Computed values

crystal, space group, case, theory, remark, result
CaAuF5, P-1, -, MVS, doubtful, hole conductivity effective mass (directional harmonic mean) 5.360 m_0
K2PbTa2O7, I4/mmm, -, DFT-r2SCAN, -, hole conductivity effective mass (directional harmonic mean) 1.083 m_0
C7H7BrN2S, P-1, at 2 GPa, r²SCAN+D3(BJ), doubtful, hole conductivity effective mass (directional harmonic mean) 2.250 m_0
Cs4Rb4ZnHgBi4, C2/m, at 1 GPa, DFT-HSE06, doubtful, hole conductivity effective mass (directional harmonic mean) 1.065 m_0
Cs3Na2Cl3IBr, I-4m2, -, DFT-r2SCAN, -, hole conductivity effective mass (directional harmonic mean) 0.999 m_0
LiFeO3, R-3, -, SOGGA, -, hole conductivity effective mass (directional harmonic mean) 2.679 m_0; largest single-site spin moment (m_max) 2.131 μB
CClN, I4mm, -, r²SCAN+D4, doubtful, hole conductivity effective mass (directional harmonic mean) 1.681 m_0
B7PAs2Sb4, R3m, -, DFT-r2SCAN, -, hole conductivity effective mass (directional harmonic mean) 0.247 m_0
C20H20S2, P-1, at 0.5 GPa, r²SCAN+D3(BJ), doubtful, hole conductivity effective mass (directional harmonic mean) 2.756 m_0
SbP3Se6, P21/m, -, rev-vdW-DF2, doubtful: the gap is so narrow that the bands may be inverted, hole conductivity effective mass (directional harmonic mean) 0.486 m_0
MgCd2Zn2O5, P1, biaxially strained by -1% in the (001) plane, DFT-PBEsol, doubtful: it relaxed to a cell whose proportions differ from the given one's by over 8%, "hole conductivity effective mass (directional harmonic mean) 0.363 m_0; E_strained − E_unstrained 0.639 meV atom⁻¹; average in-plane normal stress (+ tensile, − compressive) -0.826 GPa"
CaSnSeO6, P312, -, DFT-PBEsol, -, hole conductivity effective mass (directional harmonic mean) 3.743 m_0; Voigt–Reuss–Hill shear modulus 53.32 GPa; VRH Young's modulus 137.3 GPa; elastic stiffness coefficient c11 249.0 GPa; elastic stiffness coefficient c12 118.7 GPa
BiScOS2, P4/nmm, -, DFT-r2SCAN, doubtful, hole conductivity effective mass (directional harmonic mean) 1.328 m_0
RuAgF6, R-3, -, HLE17, doubtful, hole conductivity effective mass (directional harmonic mean) 2.587 m_0
Y2SO6, I-42m, -, revTPSS, doubtful, hole conductivity effective mass (directional harmonic mean) 2.635 m_0
YSc2Ga3N6, Cm, -, DFT-r2SCAN, -, hole conductivity effective mass (directional harmonic mean) 0.758 m_0
SrAuO2, C2/m, -1% uniaxial strain parallel to [010], DFT-PBEsol, doubtful, hole conductivity effective mass (directional harmonic mean) 1.349 m_0
ordered In0.5Al0.5Sb, R3m, biaxially strained by -2% in the (0001) plane, DFT (LDA), doubtful: the gap is so narrow that the bands may be inverted, hole conductivity effective mass (directional harmonic mean) 0.054 m_0
C2H18CdN2O12S2, P-1, -, r²SCAN+D3(BJ), doubtful, hole conductivity effective mass (directional harmonic mean) 3.841 m_0
Tl2SeCl4Br2, I4/mmm, -, SCAN, -, hole conductivity effective mass (directional harmonic mean) 2.866 m_0
HfGe2Si3N8, Pm, -, DFT-PBEsol, doubtful, hole conductivity effective mass (directional harmonic mean) 1.366 m_0
LiSb3O4Br2, Amm2, -, DFT-PBEsol, -, hole conductivity effective mass (directional harmonic mean) 0.792 m_0
RbMnBiCl6, P312, -, DFT (LDA), doubtful, hole conductivity effective mass (directional harmonic mean) 3.016 m_0
Li9BiSb2, Immm, +1.5% biaxial strain in the (001) plane, mTASK, -, hole conductivity effective mass (directional harmonic mean) 0.351 m_0
SiH3BrClF, Pnma, -, HSE06+D3(BJ), doubtful, hole conductivity effective mass (directional harmonic mean) 3.698 m_0
Zr3Ni4Sb2As2, I-42m, -, DFT-PBEsol, -, hole conductivity effective mass (directional harmonic mean) 2.262 m_0
titanium disulfide, P63mc, -, MVS, -, hole conductivity effective mass (directional harmonic mean) 0.231 m_0
Ca4Zr3O10, I4/mmm, at 2 GPa, r²SCAN+rVV10, -, hole conductivity effective mass (directional harmonic mean) 1.368 m_0
rhombohedral lanthanum aluminate, -, -, DFT (LDA), doubtful, hole conductivity effective mass (directional harmonic mean) 1.616 m_0
C6H8FNS2, P41, -, r²SCAN+D3(BJ)-ATM, doubtful, hole conductivity effective mass (directional harmonic mean) 4.070 m_0
CsY2TlTe4, P-6m2, -, WC, -, hole conductivity effective mass (directional harmonic mean) 0.505 m_0
Li3MoO3H3, R3, -, DFT-r2SCAN, doubtful, hole conductivity effective mass (directional harmonic mean) 3.145 m_0